FrEuMnSe3 (Cmcm, orthorhombic) / HSE / computed band gap 0.09 eV
ScPd8 (I4/mmm, tetragonal) / r²SCAN / nearest neighbours (Pd–Pd) 2.78 Å / nearest neighbours (Sc–Pd) 2.78 Å
Tm3CuSiS7 (P63) / r²SCAN / volume 19.4 Å³/atom
RbTa(PO4)2 (C2/m, monoclinic) / r²SCAN / gap slope with pressure 20.5 meV/GPa / computed gap slope with log volume -0.49 eV / hydrostatic bulk modulus 23.7 GPa
SrCu5Zn7 (Imm2) / r²SCAN / interband ε2 (0.5 eV) 140 / interband ε2 (0.75 eV) 83 / interband ε2 (1 eV) 56 / interband ε2 (1.25 eV) 31 / interband ε2 (1.5 eV) 18 / interband ε2 (2 eV) 12
Rb2SnVI6 (Fm-3m, cubic) / r2SCAN+U+rVV10 / nearest neighbours (V–I) 2.85 Å / nearest neighbours (Sn–I) 3.08 Å / nearest neighbours (Rb–I) 4.19 Å
Pd6Cu5Te (Immm, orthorhombic) / r²SCAN / shear modulus 43.8 GPa / Young's modulus 120 GPa / Poisson ratio 0.37 / density 10.6 g/cm³ / hydrostatic bulk modulus 158 GPa / universal anisotropy index 3.2
CaMn2(P2O7)2 (P1, triclinic) / HSE / computed least direct gap 3.07 eV
Tl2CdGeS4 (I-42m) / HSE / computed least direct gap 1.47 eV / computed band gap with spin-orbit coupling 1.25 eV / computed least direct gap with spin-orbit coupling 1.25 eV
Pt2Te3 (R-3m, rhombohedral) / r2SCAN+rVV10 / mean Bader charge (Pt) -0.41 e / mean Bader charge (Te) 0.28 e
Mg2Ga9Sn (P4/mmm, tetragonal) / r²SCAN / electrons per atom (filled shells, Ga 4s) 1.3 / band centre from the Fermi level (filled shells, Ga 4s) -5.45 eV / electrons per atom (filled shells, Ga 4p) 2.0 / band centre from the Fermi level (filled shells, Ga 4p) -4.02 eV / electrons per atom (filled shells, Sn 5s) 1.5 / band centre from the Fermi level (filled shells, Sn 5s) -6.41 eV
BaLa2TiN4 (Cmcm, orthorhombic) / r²SCAN / electron mass (along a) 0.42 m_e / electron mass (along b) 0.59 m_e / electron mass (along c) 0.72 m_e